With r2SCAN+rVV10, we obtain for KBiSe₂ in #166 an elastic constant (C11) of 74.3 GPa, an elastic constant (C12) of 19.8 GPa, an elastic constant (C13) of 25.2 GPa, an elastic constant (C33) of 57.7 GPa, an elastic constant (C44) of 27.4 GPa and an elastic constant (C14) of 13.0 GPa.

With r²SCAN, we obtain for Zn₂RhF₈ in #12 an elastic constant (C44) of 22.0 GPa, an elastic constant (C55) of 17.2 GPa, an elastic constant (C66) of 18.8 GPa, an elastic constant (C15) of 10.2 GPa, an elastic constant (C25) of -1.5 GPa and an elastic constant (C35) of -1.4 GPa.

With r²SCAN, we obtain for Mg₃CuSn in #51 an elastic constant (C44) of 5.3 GPa, an elastic constant (C55) of 24.0 GPa and an elastic constant (C66) of 12.3 GPa.

With r2SCAN+rVV10, we obtain for BaAu2Te2S6 in P-1 an elastic constant (C45) of -4.0 GPa, an elastic constant (C46) of 2.2 GPa and an elastic constant (C56) of -3.8 GPa.

Calculations on NiGe(BO3)2 in R-3 with r2SCAN+U yield an elastic constant (C15) of 0.6 GPa.

Calculations on Cs2K4Fe2O5 in C2/m with r2SCAN+U yield an elastic constant (C46) of 8.9 GPa.

Calculations on MnScInSe₃ in #63 with r2SCAN+rVV10 yield an elastic constant (C11) of 69.3 GPa, an elastic constant (C12) of 15.3 GPa, an elastic constant (C13) of 22.2 GPa, an elastic constant (C22) of 36.2 GPa, an elastic constant (C23) of 21.3 GPa and an elastic constant (C33) of 93.1 GPa.

With r²SCAN, we obtain for ErZrSb in #139 an elastic constant (C11) of 119 GPa, an elastic constant (C12) of 70.9 GPa, an elastic constant (C13) of 52.2 GPa, an elastic constant (C33) of 172 GPa, an elastic constant (C44) of 44.3 GPa and an elastic constant (C66) of 62.5 GPa.

Calculations on Li₄PtGaO₆ in #5 with r²SCAN yield an elastic constant (C44) of 51.1 GPa, an elastic constant (C55) of 51.3 GPa, an elastic constant (C66) of 77.2 GPa, an elastic constant (C15) of 16.9 GPa, an elastic constant (C25) of -13.0 GPa and an elastic constant (C35) of 2.4 GPa.

With r²SCAN, we obtain for TaNb4Mo5 in P4/mmm an elastic constant (C11) of 396 GPa, an elastic constant (C12) of 147 GPa, an elastic constant (C13) of 148 GPa, an elastic constant (C33) of 397 GPa, an elastic constant (C44) of 57.3 GPa and an elastic constant (C66) of 56.8 GPa.

With r²SCAN, we obtain for Ca2MgN2 in P21/c an elastic constant (C44) of 67.5 GPa, an elastic constant (C55) of 44.4 GPa, an elastic constant (C66) of 49.6 GPa, an elastic constant (C15) of 24.8 GPa, an elastic constant (C25) of 42.2 GPa and an elastic constant (C35) of 7.4 GPa.

With r2SCAN+rVV10, we obtain for MgGe₂Te₃ in #71 an elastic constant (C44) of 25.1 GPa, an elastic constant (C55) of 58.0 GPa and an elastic constant (C66) of 26.7 GPa.

Calculations on RuZn3 in I4/mmm with r²SCAN yield an elastic constant (C11) of 209 GPa, an elastic constant (C12) of 132 GPa, an elastic constant (C13) of 115 GPa, an elastic constant (C33) of 226 GPa, an elastic constant (C44) of 90.6 GPa and an elastic constant (C66) of 115 GPa.

Calculations on C₁₈H₃₂CuN₂O₈P₂ in #2 with r2SCAN+rVV10 yield an elastic constant (C44) of 7.7 GPa, an elastic constant (C55) of 21.9 GPa, an elastic constant (C66) of 8.2 GPa, an elastic constant (C14) of 1.1 GPa, an elastic constant (C15) of -12.4 GPa and an elastic constant (C16) of -1.6 GPa.

Calculations on Zr₂Au₆Zn in #12 with r²SCAN yield an elastic constant (C46) of 4.0 GPa.

Calculations on NbS₄ in #15 with r2SCAN+rVV10 yield an elastic constant (C46) of -4.2 GPa.